tetragonal Li2Be2CTe [P4mm], at 15 GPa by PBEsol+D3 -> density of states within about 0.2 eV of the Fermi energy 0.158 states/eV per atom